formula, symmetry, case, functional, remark, result
a single Al adatom at an A step (with a square microfacet) of Al(111), -, -, transition-state theory on RPBE with r²SCAN+rVV10's prefactor, "the same calculation in r2SCAN+rVV10 missed its lab check on barriers; the prefactor is assumed, and may be tenfold off; only a scale, as the barrier is under 3 kT", rate per path of descending the step by exchange (25 °C) 4.5e+11 s⁻¹; rate per path of descending the step by exchange (100 °C) 6.3e+11 s⁻¹; rate per path of descending the step by exchange (250 °C) 9.4e+11 s⁻¹; rate per path of descending the step by exchange (400 °C) 1.2e+12 s⁻¹
hydroxyl-covered wurtzite-type ZnO(0001) bearing 5.6 bridge-bonded OH groups per square nanometer, -, "surface Zn atom (bonded to 3 O, and to N of the adsorbate; 0.7 Å below the adsorbate-free surface's top heavy atom) beside the adsorbed product of the step O-H* + Hf(NMe2)4 → O-Hf(NMe2)3* + HNMe2, coverage 0.92 per nm²", r²SCAN+rVV10, the slab has an unscreened polarization field; the product may have lower forms, shortest bond length Zn-O 2.11 Å; longest bond length Zn-O 2.23 Å; bond length Zn-N (to the adsorbate) 2.20 Å
pair of neutral Si and Sb atoms in vacuum, -, "lowest electronic state found, positive if the Sb end is positive", scalar-relativistic r²SCAN, -, dipole moment (1.3 Å apart) 0.31 D; dipole moment (1.4 Å apart) 0.17 D; dipole moment (1.5 Å apart) 0.07 D; dipole moment (1.6 Å apart) -0.01 D; dipole moment (1.8 Å apart) -0.10 D; dipole moment (2 Å apart) -0.16 D
aluminum nitride (AlN), -, La replacing Al, r²SCAN with HSE06 band edges + a polaron self-interaction correction, -, zero phonon line (electron capture at charge +1) 4.70 eV; relaxation energy (electron capture at charge +1) 0.68 eV; mean phonon energy (electron capture at charge +1) 69 meV; lower bound on the Huang Rhys factor (electron capture at charge +1) 9.8; classical barrier to nonradiative capture (electron capture at charge +1) 5.92 eV; emission width at 300 K (electron capture at charge +1) 0.55 eV
CO/Pt(111), -, 1.29 nm² cell, rev-vdW-DF2, -, work function (7.0 per nm²) 6.19 eV; mean Bader charge per adsorbate (7.0 per nm²) -0.06 e; work function (9.3 per nm²) 6.39 eV; mean Bader charge per adsorbate (9.3 per nm²) -0.09 e; work function (11.7 per nm²) 6.02 eV; mean Bader charge per adsorbate (11.7 per nm²) -0.08 e
wurtzite Al0.75Sc0.25N in which Zn replaces 18.8% of the cations and 6.25% of the N sites are left vacant for charge compensation, -, "stress-free, one quasi-random Al27Sc12Zn9N45 cell, lowest unconstrained path found for polarization reversal in 48 formula units", DFT (r2SCAN), not checked against measurements, switching barrier 45.6 meV per formula unit
pair of neutral Cr and W atoms in vacuum, -, "lowest electronic state found, spin-unrestricted", scalar-relativistic r²SCAN, -, net number of unpaired spins (0.3 Å apart) 2; net number of unpaired spins (0.35 Å apart) 4; net number of unpaired spins (0.4 Å apart) 2; net number of unpaired spins (0.45 Å apart) 2; net number of unpaired spins (0.5 Å apart) 2; net number of unpaired spins (0.6 Å apart) 2
single F atom inserted into amorphous Mo2C, -, "in one cell, at the most stable site, with nearby atoms Mo 2.15, Mo 2.16, Mo 2.37 Å away, without zero-point energy", PBEsol on rescaled r²SCAN geometries, "not checked against measurements; a site's energy may be too low, if the glass itself settled; a most stable site has a host atom moved to another place, and a lower one may have been missed; a learned potential made the glass", "solution energy at the most stable site (per atom, from F2 gas) -1.95 eV"
aqueous Si-O scission with HF2⁻ as the etching species (Si(OH)F2-OSiH3 cluster for SiO2), -, "4 further explicit waters, etchant at 1 mol/L, associative path", PBE0-D3(BJ)/SMD//B3LYP-D4, this method missed its lab check, "Gibbs energy barrier at 25 °C (largest rise from the reactants or any minimum reached first, even off the path) 34.1 kJ/mol; log10 of the Eyring rate per bond in s⁻¹ (25 °C, 1 mol/L of etchant) 6.8"
α-quartz O2Si, -, "N at an interstitial site, net spin 1 μB at charge 0 and 0 μB at charge -1", hybrid DFT (HSE06), -, transition level above valence band (0/-1) 4.88 eV; transition level below conduction band (0/-1) 2.95 eV
F-terminated Si(111) (one F per surface Si atom), -, "etch step (*Si)3SiF + NH3(g) → (*Si)3Si(NH2) + HF(g) (NH3 replacing F), 1.15 nm² cell", RPBE//r²SCAN+rVV10, r2SCAN+rVV10 missed its lab check on barriers, "activation barrier (from the adsorbed state) 0.55 eV; transition-state energy (relative to the separated reactants) 0.78 eV; reverse barrier (from an intermediate) 0.40 eV; overall barrier (largest rise from any state to a later one, desorption included) 0.78 eV"
amorphous In-Ga-Zn oxide (In:Ga:Zn = 1:1:4), -, "O atom (neighbours Zn at 1.91 Å (which has 4 O), Zn at 1.94 Å (4 O), Zn at 1.95 Å (3 O), Zn at 2.09 Å (4 O); 3.51 Å from the defect) at an O vacancy (charge +1; the missing O was bonded to 4 Zn; nearest metals Zn at 1.9 Å, Zn at 2.1 Å, Zn at 2.3 Å, Zn at 3.1 Å and In at 3.5 Å)", LAK on r²SCAN geometries, not checked against measurements; a learned potential made the glass; this form is never the stable one in HSE06, isotropic ¹⁷O hyperfine coupling -31.7 MHz; principal ¹⁷O hyperfine value (smallest in size) -24.1 MHz; principal ¹⁷O hyperfine value (middle in size) -24.3 MHz; principal ¹⁷O hyperfine value (largest in size) -46.7 MHz
cyclo[C(CHC)CCHCHCH](ads) on Ir(111), -, -, optB88-vdW//rev-vdW-DF2, the same calculation in rev-vdW-DF2 missed its lab check, formation energy (against CH4(g) and H2(g)) 7.44 eV
a regular Ge-Ge bond near the interface of nitrided GeO2 on Ge(001), -, "1.1 Å into the Ge from interface 2, total charge 0, reaction: among the atoms of Ge-Ge + HF, a step that breaks Ge-Ge and F-H and forms Ge-H, Ge-H and Ge-F", DFT (r2SCAN), one path at one site in one model; a more direct path may be much lower; not checked against measurements, energy of the transition state relative to the neutral site alone and HF in the gas 1.68 eV
"TiO2:Lu,F (rutile, 1 Lu_Ti + 1 F_O in 8 f.u.)", -, "lowest arrangement found, stress-free, space group Imm2, the ideal rutile cell's axes a ≤ b, single domain at 0 K and fixed strain", r²SCAN+rVV10 with PBEsol's Born charges and ε∞, this method missed its lab check; undoped rutile TiO2 comes out much too soft, lowest principal static permittivity 67.4; middle principal static permittivity 81.7; highest principal static permittivity 122
Ge(100)-(2×1):H with one H per dimer atom, -, "etch step (*Ge)2(*GeH)GeH + HF(g) + H2O(g) → (*Ge)2GeHF + *GeH2 + H2O(g) (HF breaking the Ge-Ge dimer bond, with H2O as the proton's relay), 1.28 nm² cell", r²SCAN+rVV10, this method missed its lab check on barriers, activation barrier (from the adsorbed state) 1.46 eV; transition-state energy (relative to the separated reactants) 0.70 eV; reverse barrier (from the adsorbed products) 1.40 eV
amorphous In-Ga-Zn oxide (In:Ga:Zn = 1:1:2), -, "In atom (neighbours O at 2.16, 2.18, 2.18, 2.25, 2.26 and 2.31 Å; nearest metal Zn at 3.03 Å; 4.94 Å from the defect) at an O vacancy (charge +1; the missing O was bonded to 1 In and 3 Zn; nearest metals Zn at 1.9 Å, In at 1.9 Å, Zn at 2.3 Å, Zn at 2.5 Å and Zn at 3.5 Å)", HSE06 on r²SCAN geometries, not checked against measurements; a learned potential made the glass; this method's Ga and In couplings were 30 to 70% too small in two measured radicals; the isotropic part lacks core polarization; this form is never the stable one in HSE06, isotropic ¹¹⁵In hyperfine coupling 32.6 MHz; principal ¹¹⁵In hyperfine value (smallest in size) 31.1 MHz; principal ¹¹⁵In hyperfine value (middle in size) 31.5 MHz; principal ¹¹⁵In hyperfine value (largest in size) 35.2 MHz
pair of neutral Cu and Zr atoms in vacuum, -, "lowest electronic state found, relative to the separate atoms", scalar-relativistic ωB97M-V, not checked against measurements, interaction energy (2 Å apart) -0.014 eV; interaction energy (2.2 Å apart) -1.074 eV
"SiH3SiH2* → SiH3* + SiH2* on Si-terminated RhSi(011) (MnP-type, b < a < c)", -, -, r²SCAN+rVV10//rev-vdW-DF2, not checked against measurements; an adsorbate has partly split, reaction energy (each species adsorbed separately) -0.52 eV
amorphous Al2O3 surface with an OH density of 7.2 nm⁻², -, "inhibitor layer of ethanethiol (bound by EtSH + OH* → C2H5S* + H2O), 1.11 nm² cell", r²SCAN+rVV10, this method missed its lab check on layers' densities and losses; one patch of a glass that a learned potential made; the slab has a lower form, reaction energy per added molecule (from 0 to 0.9 per nm²) 0.21 eV; reaction energy per added molecule (from 0.9 to 1.8 per nm²) 0.20 eV; reaction energy per added molecule (from 1.8 to 2.7 per nm²) 0.08 eV; reaction energy per added molecule (from 2.7 to 3.6 per nm²) 0.25 eV
orthorhombic titanium silicide (TiSi2), "Cmcm, no. 63", "random substitution of titanium by silicon, 6.1 per 100 lattice sites, or 18% of the Ti sites", r²SCAN on PBEsol geometries, many defects may have changed form on relaxing, density of states at the Fermi level 0.28 states/(eV atom)
gas-phase DEA reaction BH2 + e⁻ → BH⁻ + H, -, -, ωB97M-V//ωB97X-D3(BJ), not checked against measurements, thermochemical threshold energy at 0 K 3.32 eV
P segregant at the Σ3 (111)[1-10] STGB in bcc W, -, "substituting on the most compressed W site, one solute atom per 0.70 nm²", DFT (r2SCAN), this method missed its lab check, segregation energy from a substitutional site in bulk W (negative if bound) -2.21 eV
gas-phase dissociative electron attachment e⁻ + HfF(NMe2)3 → Hf(NMe2)3⁻ + F, -, -, B2GP-PLYP-D3(BJ)//ωB97X-D3(BJ), not checked against measurements, thermochemical threshold energy at 0 K 6.89 eV
intermediate complex in the ligand exchange CuCl + Al(C2H5)3 → Cu(C2H5) + Al(C2H5)2Cl in the gas phase, -, "singlet, with both the old and the new bonds", ωB97X-D3(BJ), -, Al-Cl distance (bond that the reaction forms) 2.39 Å; Al-Cl Mayer bond order (bond that the reaction forms) 0.51
Sb substituting for Si at the coincidence interface of tetragonal MoSi2(110) with Ti-terminated TiN(111), -, "one solute atom per 0.71 nm², matched at 4:9 surface cells, rotated by 0.1°, TiN strained by 0.9% and 0.6%", RPBE, "the same calculation in r2SCAN missed its lab check; an idealized interface, with no sites tried inside the TiN; the conductor would break within itself first", Rice-Wang change in the work of separation per solute atom (negative if embrittling) (solute on the MoSi2 fracture surface) -1.97 eV
gaseous Zr(MeCp)2Me(OMe), -, name: methoxo(methyl)bis(methylcyclopentadienyl)zirconium, binary-encounter-Bethe (BEB) theory on Hartree-Fock orbitals with an ωB97M-V threshold, not checked against measurements; Hartree-Fock's electronic state may differ from DFT's, total electron-impact ionization cross section at 8 eV 0.0141 Å²; total electron-impact ionization cross section at 10 eV 0.971 Å²; total electron-impact ionization cross section at 12 eV 2.79 Å²; total electron-impact ionization cross section at 15 eV 6.09 Å²; total electron-impact ionization cross section at 20 eV 13.9 Å²; total electron-impact ionization cross section at 30 eV 25.7 Å²
Hf(NH2)(HF)F/HfN(100) with mixed Hf/N termination, -, -, rev-vdW-DF2, "the program warned about an electronic state; some starts fell apart, so it may be short-lived", net Bader charge on the adsorbate -0.25 e; work function change on adsorption (one adsorbate per 1.03 nm²) -0.02 eV; highest harmonic wavenumber of the adsorbate 3394 cm-1
bare Ru(0001), -, "surface Ru atom (bonded to H and 9 Ru, and to C of the adsorbate; level with the adsorbate-free surface's top heavy atom; one of 3 alike) beside intact adsorbed (benzene)(1,3-cyclohexadiene)ruthenium, coverage 0.99 per nm²", r²SCAN+rVV10, "partly dissociated, with a bond stretched by over 18%; at best metastable, as a reacted form is lower", bond length Ru-H 1.92 Å; shortest bond length Ru-Ru 2.58 Å; longest bond length Ru-Ru 2.74 Å; bond length Ru-C (to the adsorbate) 2.30 Å
amorphous Si36F8O68 representing fluorosilicate glass (SiOF) with 7 at.% F, -, "one He atom, at one cell's bottleneck, in a ring of 11 Si and 11 O atoms, centred 2.21 Å from the nearest atom of the undisturbed glass, closest contact He to O 2.42 Å", PBE0-D3(BJ) on r²SCAN+rVV10 geometries, not checked against measurements; the glass is a bond-switching model, "barrier to permeation (highest point of the easiest path through the glass, relative to the free gas) 0.16 eV; barrier to diffusion (highest point of the easiest path through the glass, relative to the lowest site) 0.21 eV"
reaction Ru(dmbd)(CO)* → Ru(CO)* + dmbd* on Al-terminated RuAl(100), -, "dmbd: 2,3-dimethylbutadiene", harmonic transition-state theory on rev-vdW-DF2, "this method missed its lab check on barriers; a much lower path may exist; only an estimate, as no saddle converged", "log10 of the forward rate constant in s⁻¹ (200 °C) -3.0; log10 of the forward rate constant in s⁻¹ (300 °C) -0.1; log10 of the forward rate constant in s⁻¹ (400 °C) 1.9; log10 of the backward rate constant in s⁻¹ (300 °C, per site at unit coverages) 6.5"
CuAl, C2/m, "interstitial Al, having pushed one Cu off its site, cell with β = 125°", RPBE + dilute-defect thermodynamics, not checked against measurements, effective formation energy at low temperature (stoichiometric crystal) 0.81 eV